DFT results

Calculations on YSc4InN6 (C2) with PBE yield a unit cell dimension a of 5.652 Å, a lattice constant b of 9.782 Å and a lattice constant c of 5.663 Å.
Calculations on In2PSb (R3m) with PET-MAD-S 1.6 (machine-learned potential) yield a bulk modulus B of 51 GPa.
Calculations on AgCuAu3Sn3 (Pm) with r2SCAN yield a D(E) averaged from about 0.4 eV below to about 0.4 eV above E_F of 0.375 states/eV per atom.
Calculations on HgMg3Zn2S4Se2 (Cm) with r2SCAN yield a direction-averaged hole mass m_h (harmonic mean) of 0.543 m₀ and an energy of mixing ΔE_mix (reference states: HgZn5S4Se2 and HgMg5S4Se2, both in space group Cm) of 12.00 meV per atom.